Computed values

According to r2SCAN+rVV10, SrBi<sub>5</sub> (Cmmm) has a product of resistivity and electron mean free path along the least favourable axis of 17.7 ×10⁻¹⁶ Ω m².

At the r2SCAN+U level, Magnéli phase V5O9 (P-1) shows a product of resistivity and electron mean free path along the least favourable axis of 668 ×10⁻¹⁶ Ω m² and a transport spin polarization of 100 %.

At the r2SCAN+rVV10 level, RbKCuAs (P2<sub>1</sub>/m) shows a m<sub>h</sub>* (15° from a*) of 3.5 m_e, an effective hole mass parallel to b of 3.6 m_e and a hole effective mass at 15° from the c axis of 8.0 m_e.

At the r²SCAN level, ScZr<sub>2</sub>Ru<sub>2</sub> (Cmcm) shows a λ<sub>dip</sub> (reflectance) of 440 nm and a reflectance at the local minimum of the reflection spectrum of 48 %.

At the r²SCAN level, ScFeAl<sub>4</sub> (Pmma) shows a zz component of the Sc electric-field-gradient tensor in its principal axis system of 3.00 ×10²¹ V/m², a η<sub>Q</sub>(Sc) of 0.85, a magnitude of C<sub>Q</sub>(Sc) of 16.0 MHz, a position of the highest-frequency peak in the scandium NQR spectrum of 3.16 MHz, a zz component of the Fe electric-field-gradient tensor in its principal axis system of 0.22 ×10²¹ V/m² and a η<sub>Q</sub>(Fe) of 0.76.

At the r²SCAN level, Sr<sub>4</sub>Pt<sub>2</sub>Al<sub>3</sub> (C2/m) shows a formation enthalpy of -0.64 eV atom⁻¹.

At the r²SCAN level, Na2CuAsS4 (I-4) shows a mean Bader basin volume V<sub>Bader</sub> of Na of 10.5 Å^3, a mean Bader basin volume V<sub>Bader</sub> of Cu of 14.3 Å^3, a mean Bader basin volume V<sub>Bader</sub> of As of 14.8 Å^3 and a mean Bader basin volume V<sub>Bader</sub> of S of 31.8 Å^3.

According to r2SCAN+rVV10, ordered CsI<sub>0.5</sub>Br<sub>0.5</sub> (R-3m) has a mean Bader charge on cesium atoms of 0.82 e, a mean Bader charge on iodine atoms of -0.81 e and a mean Bader charge on bromine atoms of -0.84 e.

At the r²SCAN level, BaHgO<sub>2</sub> (P6<sub>3</sub>22) shows a zz component of the O electric-field-gradient tensor in its principal axis system of 12.7 ×10²¹ V/m², a η<sub>Q</sub>(O) of 0.07, a magnitude of C<sub>Q</sub>(O) of 7.88 MHz and a position of the highest-frequency peak in the oxygen NQR spectrum of 2.36 MHz.

According to r2SCAN+rVV10, Na<sub>2</sub>TlLaBr<sub>6</sub> (R3) has a formation enthalpy of -1.78 eV atom⁻¹.

At the r²SCAN level, ThBe<sub>13</sub> (Fm-3c) shows a L* (CIELAB colour) of 75, a CIELAB a* of -1, a b* coordinate in CIELAB colour space of 0.00 and a C*<sub>ab</sub> of 1.

According to r²SCAN, Sc<sub>2</sub>MoB<sub>6</sub> (P6/mmm) has a real part of the dielectric function at 633 nm of 1.4 and an ε<sub>2</sub> at 633 nm of 20.

At the r2SCAN+rVV10 level, Li<sub>3</sub>PmSm<sub>2</sub>Te<sub>6</sub> (C2/m) shows a density of states effective mass for electrons of 1.0 m_e, a N<sub>c</sub> at 300 K of 2.6e+19 cm⁻³, an E<sub>CB2</sub> − E<sub>CB1</sub> of 0.39 eV, a hole mass of 0.53 m_e, an effective hole mass for density of states calculations of 1.0 m_e and an effective valence band density of states (300 K) of 2.7e+19 cm⁻³.

According to r²SCAN, GaTaSe<sub>2</sub> (P-6m2) has a λ<sub>dip</sub> (reflectance) of 700 nm and a reflectance at the local minimum of the reflection spectrum of 27 %.

At the r²SCAN level, Pt<sub>6</sub>Cu<sub>5</sub>Al (Cmmm) shows a D(E<sub>F</sub>) of 0.40 per eV per atom.

At the r²SCAN level, ordered Ta<sub>0.5</sub>Nb<sub>0.5</sub>Mo (P4/mmm) shows a formation enthalpy of -0.17 eV atom⁻¹.